[LDA] cubic Sr4Zn in Pm-3m (remark: without LO-TO splitting): highest zone-center phonon frequency = 167 cm⁻¹
[PBEsol] rhombohedral AuBaInZn in R3m (remark: without LO-TO splitting): highest zone-center phonon frequency = 166 cm⁻¹
[PET-OMat-S+D3(BJ) (machine-learned potential)] hexagonal Ca6S5Se in P-62m (remark: without LO-TO splitting): highest zone-center phonon frequency = 307 cm⁻¹
[PBEsol] orthorhombic HRbS in Cmcm (remark: without LO-TO splitting): highest zone-center phonon frequency = 2535 cm⁻¹
[PBEsol] orthorhombic CuSSb in Pmn2_1 (remark: without LO-TO splitting): highest zone-center phonon frequency = 302 cm⁻¹
[r2SCAN] HfAuCu4 in F-43m, +1% biaxial strain in the (001) plane (remark: without LO-TO splitting): highest zone-center phonon frequency = 332 cm⁻¹
[r2SCAN] rhombohedral CoO6Sn2Zn in R3 (remark: without LO-TO splitting): highest zone-center phonon frequency = 625 cm⁻¹
[PET-OMAD-S (machine-learned potential)] stannite Cu2CdSiTe4 in I-42m, +0.5% biaxial strain in the (001) plane (remark: without LO-TO splitting): highest zone-center phonon frequency = 344 cm⁻¹
[r2SCAN] monoclinic CsI2 in C2/m (remark: without LO-TO splitting): highest zone-center phonon frequency = 155 cm⁻¹
[r2SCAN] TaPt in Pmma, +2% uniaxial strain along [001], other dimensions held (remark: without LO-TO splitting): highest zone-center phonon frequency = 172 cm⁻¹
[WC] cubic AuInTi in F-43m (remark: without LO-TO splitting): highest zone-center phonon frequency = 194 cm⁻¹
[r2SCAN] rhombohedral Pb3S4Sn in R-3m, (0001) plane strained biaxially by +1.2% (remark: without LO-TO splitting): highest zone-center phonon frequency = 233 cm⁻¹
[PBEsol] cubic FeSc in Pm-3m (remark: without LO-TO splitting): highest zone-center phonon frequency = 243 cm⁻¹
[PET-MAD-S 1.6+D3(BJ) (machine-learned potential)] orthorhombic ordered Cs0.5K0.5Li2As0.5P0.5 in Pmm2, in the CsRbLi4AsP lattice (remark: without LO-TO splitting): highest zone-center phonon frequency = 475 cm⁻¹
[PBEsol] L12 AlPt3, biaxially strained by -3.6% in the (001) plane, cell otherwise fixed (remark: without LO-TO splitting): highest zone-center phonon frequency = 277 cm⁻¹
[r2SCAN] tetragonal Cu4MnSe4 in I-42m, under 4 GPa pressure (remark: without LO-TO splitting): highest zone-center phonon frequency = 268 cm⁻¹
[rVV10] TiSnPtSe6 in Cm (remark: without LO-TO splitting): highest zone-center phonon frequency = 288 cm⁻¹
[r2SCAN] KMg4Sb3 in R-3m, +3% biaxial strain in the (0001) plane, other dimensions held (remark: without LO-TO splitting): highest zone-center phonon frequency = 303 cm⁻¹
[r2SCAN] trigonal ordered Hg0.25Zn0.75S0.5Te0.5 in P3m1 (remark: without LO-TO splitting): highest zone-center phonon frequency = 313 cm⁻¹
[r2SCAN] MgZn4O5 in I-4m2 (remark: without LO-TO splitting): highest zone-center phonon frequency = 624 cm⁻¹
[r2SCAN] rhombohedral Ba2BiO6Ta (remark: without LO-TO splitting): highest zone-center phonon frequency = 775 cm⁻¹
[PET-OMAD-S (machine-learned potential)] AgSn2Sb in R3m (remark: without LO-TO splitting): highest zone-center phonon frequency = 136 cm⁻¹
[rigid-ion Morse (force field)] hexagonal CuGdO2 in P6_3/mmc, under 1.5 GPa pressure (remark: doubtful: it relaxed to a cell whose proportions differ from the given one's by over 8%; without LO-TO splitting): highest zone-center phonon frequency = 795 cm⁻¹
[r2SCAN] Ga3PAsSb in Cm (remark: without LO-TO splitting): highest zone-center phonon frequency = 353 cm⁻¹
[PBEsol] monoclinic AsBa4I5 in C2/m, in the Pb4AsI5 lattice (remark: without LO-TO splitting): highest zone-center phonon frequency = 162 cm⁻¹
[optPBE-vdW] triclinic ClISe in P1 (remark: without LO-TO splitting): highest zone-center phonon frequency = 326 cm⁻¹
[GFN1-xTB (tight binding)] rhombohedral AlAs5BGa3 in R3m (remark: without LO-TO splitting): highest zone-center phonon frequency = 602 cm⁻¹
[PET-OMAD-S (machine-learned potential)] trigonal Na2SSnTe2 in P3m1 (remark: without LO-TO splitting): highest zone-center phonon frequency = 242 cm⁻¹
[PBEsol] tetragonal Al4Cr5Si in P4/mmm (remark: without LO-TO splitting): highest zone-center phonon frequency = 342 cm⁻¹
[optB88-vdW] monoclinic Cl6In2Ti in C2/m (remark: without LO-TO splitting): highest zone-center phonon frequency = 329 cm⁻¹
[PBEsol] rhombohedral CrMn3Mo2 in R-3m, (0001) plane strained biaxially by -0.5% (remark: without LO-TO splitting): highest zone-center phonon frequency = 363 cm⁻¹
[optPBE-vdW] rhombohedral COSe in R3m (remark: without LO-TO splitting): highest zone-center phonon frequency = 1940 cm⁻¹